Computed values

a-SiO2 slab with 4.1 surface OH per nm², bis(tert-butylimido)bis(dimethylamido)molybdenum adsorbed on a full inhibitor layer of acetic acid (bound by AcOH + OH* → C2H3O2* + H2O; 3.4 per nm²), less one molecule per cell,, 1.45 nm² supercell, gas pressure 10 Pa / transition-state theory on ωB97M-V//r2SCAN+rVV10 (remark: not checked against measurements; one patch of a glass that a learned potential made; the slab has a lower form; with estimated vibrations) / log₁₀ of the equilibrium fractional surface coverage of the undissociated molecule at 250 °C, reactions excluded: -6.5
Ru(0001) (clean surface), RuO4 adsorbed on a full inhibitor layer of pyridine (bound by pyridine → pyridine*; 2.5 per nm²), 1.57 nm² supercell, gas pressure 10 Pa / transition-state theory on optB88-vdW//r2SCAN+rVV10 (remark: not checked against measurements; with estimated vibrations) / log₁₀ of the equilibrium fractional surface coverage of the undissociated molecule at 250 °C, reactions excluded: 0.0
bare W(110), tetrakis(tert-butoxo)hafnium adsorbed on a full inhibitor layer of butanal (bound by butanal → C4H7O* + ½ H2; 4.0 per nm²), 1.48 nm² cell, gas at 10 Pa / transition-state theory on rev-vdW-DF2//r2SCAN+rVV10 (remark: not checked against measurements; with estimated vibrations) / log₁₀ of the equilibrium fractional surface coverage of the undissociated molecule at 250 °C, reactions excluded: -12.1
amorphous Si3N4, surface groups: 4.3 NH2/nm² + 4.3 NH/nm², bis(ethylcyclopentadienyl)ruthenium adsorbed on a full inhibitor layer of CF3COOH (bound by CF3COOH + NH2* → C2O2F3* + NH3; 3.4 per nm²), 1.16 nm² supercell, gas pressure 10 Pa / transition-state theory on ωB97M-V//r2SCAN+rVV10 (remark: not checked against measurements; one patch of a glass that a learned potential made; the slab has a lower form; with estimated vibrations) / log₁₀ of the equilibrium fractional surface coverage of the undissociated molecule at 250 °C, reactions excluded: -7.2